Simulation summary

HISS predicts that substitutional N at the O site in low-density amorphous InGaZnO4 (ρ = 4.75 g/cm³) (first shell of the O site before the defect is introduced: Ga at 1.84 Å, In at 2.04 and 2.11 Å) (remark: a learned potential made the glass; not checked against measurements, and a related check on crystals missed; one site in one model) has a transition level below conduction band (+1/-1) of 1.57 eV and a transition level above valence band (+1/-1) of 1.80 eV.